According to G0W0@ωB97X-D3(BJ)//ωB97X-D3(BJ), gaseous Mo(EtCp) (name: (ethylcyclopentadienyl)molybdenum) (remark: not checked against measurements) has a binding energy of occupied level 13 (counted from the highest, with levels of like energy grouped) of 13.4 eV, a binding energy of occupied level 14 (counted from the highest, with levels of like energy grouped) of 14.4 eV, a binding energy of occupied level 15 (counted from the highest, with levels of like energy grouped) of 15.3 eV, a binding energy of occupied level 16 (counted from the highest, with levels of like energy grouped) of 16.5 eV, a binding energy of occupied level 17 (counted from the highest, with levels of like energy grouped) of 17.4 eV and a binding energy of occupied level 18 (counted from the highest, with levels of like energy grouped) of 17.7 eV. According to G0W0@ωB97X-D3(BJ)//ωB97X-D3(BJ), gaseous Fe(PF3)2 (name: bis(trifluorophosphine)iron) (remark: not checked against measurements) has a binding energy of occupied level 13 (counted from the highest, with levels of like energy grouped) of 17.9 eV, a binding energy of occupied level 14 (counted from the highest, with levels of like energy grouped) of 18.4 eV, a binding energy of occupied level 15 (counted from the highest, with levels of like energy grouped) of 18.9 eV, a binding energy of occupied level 16 (counted from the highest, with levels of like energy grouped) of 22.1 eV, a binding energy of occupied level 17 (counted from the highest, with levels of like energy grouped) of 37.7 eV and a binding energy of occupied level 18 (counted from the highest, with levels of like energy grouped) of 39.2 eV. According to G0W0@ωB97X-D3(BJ)//ωB97X-D3(BJ), gaseous Ti(NEt2)2 (name: bis(diethylamido)titanium) (remark: not checked against measurements) has a binding energy of occupied level 13 (counted from the highest, with levels of like energy grouped) of 15.2 eV, a binding energy of occupied level 14 (counted from the highest, with levels of like energy grouped) of 15.6 eV, a binding energy of occupied level 15 (counted from the highest, with levels of like energy grouped) of 15.9 eV, a binding energy of occupied level 16 (counted from the highest, with levels of like energy grouped) of 18.6 eV, a binding energy of occupied level 17 (counted from the highest, with levels of like energy grouped) of 20.4 eV and a binding energy of occupied level 18 (counted from the highest, with levels of like energy grouped) of 22.6 eV. At the G0W0@ωB97X-D3(BJ)//ωB97X-D3(BJ) level, gaseous RuF2(NH2) (name: amidodifluororuthenium) (remark: not checked against measurements; a ground state's spin is unsure) shows a binding energy of occupied level 13 (counted from the highest, with levels of like energy grouped) of 18.2 eV, a binding energy of occupied level 14 (counted from the highest, with levels of like energy grouped) of 27.7 eV and a binding energy of occupied level 15 (counted from the highest, with levels of like energy grouped) of 34.9 eV. According to G0W0@ωB97X-D3(BJ)//ωB97X-D3(BJ), gaseous Mo(C6H6)(CO)2 (name: (benzene)dicarbonylmolybdenum) (remark: not checked against measurements) has a binding energy of occupied level 13 (counted from the highest, with levels of like energy grouped) of 18.0 eV, a binding energy of occupied level 14 (counted from the highest, with levels of like energy grouped) of 20.2 eV, a binding energy of occupied level 15 (counted from the highest, with levels of like energy grouped) of 24.2 eV, a binding energy of occupied level 16 (counted from the highest, with levels of like energy grouped) of 26.9 eV and a binding energy of occupied level 17 (counted from the highest, with levels of like energy grouped) of 33.2 eV. At the G0W0@ωB97X-D3(BJ)//ωB97X-D3(BJ) level, gaseous ZrCpH (name: (cyclopentadienyl)hydridozirconium) (remark: not checked against measurements) shows a binding energy of occupied level 13 (counted from the highest, with levels of like energy grouped) of 22.9 eV, a binding energy of occupied level 14 (counted from the highest, with levels of like energy grouped) of 27.2 eV, a binding energy of occupied level 15 (counted from the highest, with levels of like energy grouped) of 35.3 eV and a binding energy of occupied level 16 (counted from the highest, with levels of like energy grouped) of 36.4 eV. According to G0W0@ωB97X-D3(BJ)//ωB97X-D3(BJ), gaseous IrCp(C2H4) (name: (cyclopentadienyl)(ethylene)iridium) (remark: not checked against measurements) has a binding energy of occupied level 13 (counted from the highest, with levels of like energy grouped) of 18.0 eV, a binding energy of occupied level 14 (counted from the highest, with levels of like energy grouped) of 18.4 eV, a binding energy of occupied level 15 (counted from the highest, with levels of like energy grouped) of 18.7 eV, a binding energy of occupied level 16 (counted from the highest, with levels of like energy grouped) of 23.1 eV and a binding energy of occupied level 17 (counted from the highest, with levels of like energy grouped) of 27.4 eV. At the G0W0@ωB97X-D3(BJ)//ωB97X-D3(BJ) level, gaseous Zr(MeCp)(OMe) (name: methoxo(methylcyclopentadienyl)zirconium) (remark: not checked against measurements) shows a binding energy of occupied level 13 (counted from the highest, with levels of like energy grouped) of 16.7 eV, a binding energy of occupied level 14 (counted from the highest, with levels of like energy grouped) of 17.6 eV, a binding energy of occupied level 15 (counted from the highest, with levels of like energy grouped) of 18.0 eV, a binding energy of occupied level 16 (counted from the highest, with levels of like energy grouped) of 21.3 eV, a binding energy of occupied level 17 (counted from the highest, with levels of like energy grouped) of 21.4 eV and a binding energy of occupied level 18 (counted from the highest, with levels of like energy grouped) of 22.3 eV. According to G0W0@ωB97X-D3(BJ)//ωB97X-D3(BJ), gaseous MoCl2(OMe) (name: dichloro(methoxo)molybdenum) (remark: not checked against measurements) has a binding energy of occupied level 13 (counted from the highest, with levels of like energy grouped) of 13.2 eV, a binding energy of occupied level 14 (counted from the highest, with levels of like energy grouped) of 13.4 eV, a binding energy of occupied level 15 (counted from the highest, with levels of like energy grouped) of 13.5 eV, a binding energy of occupied level 16 (counted from the highest, with levels of like energy grouped) of 16.1 eV, a binding energy of occupied level 17 (counted from the highest, with levels of like energy grouped) of 16.4 eV and a binding energy of occupied level 18 (counted from the highest, with levels of like energy grouped) of 16.7 eV. At the G0W0@ωB97X-D3(BJ)//ωB97X-D3(BJ) level, gaseous GeMe3(NEtMe) (name: (ethylmethylamino)trimethylgermane) shows a binding energy of occupied level 13 (counted from the highest, with levels of like energy grouped) of 19.4 eV. At the G0W0@ωB97X-D3(BJ)//ωB97X-D3(BJ) level, gaseous Cu(OiPr) (name: isopropoxocopper) (remark: not checked against measurements) shows a binding energy of occupied level 13 (counted from the highest, with levels of like energy grouped) of 15.5 eV, a binding energy of occupied level 14 (counted from the highest, with levels of like energy grouped) of 18.5 eV, a binding energy of occupied level 15 (counted from the highest, with levels of like energy grouped) of 22.1 eV, a binding energy of occupied level 16 (counted from the highest, with levels of like energy grouped) of 23.7 eV and a binding energy of occupied level 17 (counted from the highest, with levels of like energy grouped) of 28.9 eV. According to G0W0@ωB97X-D3(BJ)//ωB97X-D3(BJ), gaseous CCl2Br (name: bromodichloromethyl radical) (remark: not checked against measurements) has a binding energy of occupied level 13 (counted from the highest, with levels of like energy grouped) of 20.1 eV, a binding energy of occupied level 14 (counted from the highest, with levels of like energy grouped) of 25.4 eV, a binding energy of occupied level 15 (counted from the highest, with levels of like energy grouped) of 26.2 eV and a binding energy of occupied level 16 (counted from the highest, with levels of like energy grouped) of 28.7 eV. According to G0W0@ωB97X-D3(BJ)//ωB97X-D3(BJ), gaseous MoCp(CO)2 (name: dicarbonyl(cyclopentadienyl)molybdenum) (remark: not checked against measurements) has a binding energy of occupied level 13 (counted from the highest, with levels of like energy grouped) of 15.0 eV, a binding energy of occupied level 14 (counted from the highest, with levels of like energy grouped) of 17.7 eV, a binding energy of occupied level 15 (counted from the highest, with levels of like energy grouped) of 17.9 eV, a binding energy of occupied level 16 (counted from the highest, with levels of like energy grouped) of 18.0 eV, a binding energy of occupied level 17 (counted from the highest, with levels of like energy grouped) of 18.4 eV and a binding energy of occupied level 18 (counted from the highest, with levels of like energy grouped) of 23.0 eV. According to G0W0@ωB97X-D3(BJ)//ωB97X-D3(BJ), gaseous Hf(NH2)3(NMe2) (name: triamido(dimethylamido)hafnium) (remark: not checked against measurements) has a binding energy of occupied level 13 (counted from the highest, with levels of like energy grouped) of 19.7 eV, a binding energy of occupied level 14 (counted from the highest, with levels of like energy grouped) of 22.7 eV, a binding energy of occupied level 15 (counted from the highest, with levels of like energy grouped) of 25.2 eV, a binding energy of occupied level 16 (counted from the highest, with levels of like energy grouped) of 26.9 eV and a binding energy of occupied level 17 (counted from the highest, with levels of like energy grouped) of 39.5 eV. At the G0W0@ωB97X-D3(BJ)//ωB97X-D3(BJ) level, gaseous SiF3(NHtBu) (name: (tert-butylamino)trifluorosilane) shows a binding energy of occupied level 13 (counted from the highest, with levels of like energy grouped) of 16.3 eV, a binding energy of occupied level 14 (counted from the highest, with levels of like energy grouped) of 16.4 eV, a binding energy of occupied level 15 (counted from the highest, with levels of like energy grouped) of 16.7 eV, a binding energy of occupied level 16 (counted from the highest, with levels of like energy grouped) of 17.8 eV, a binding energy of occupied level 17 (counted from the highest, with levels of like energy grouped) of 17.9 eV and a binding energy of occupied level 18 (counted from the highest, with levels of like energy grouped) of 19.3 eV. According to G0W0@ωB97X-D3(BJ)//ωB97X-D3(BJ), gaseous BMe2(NSi2H6) (name: (disilylamino)dimethylborane) has a binding energy of occupied level 13 (counted from the highest, with levels of like energy grouped) of 18.1 eV and a binding energy of occupied level 14 (counted from the highest, with levels of like energy grouped) of 18.5 eV.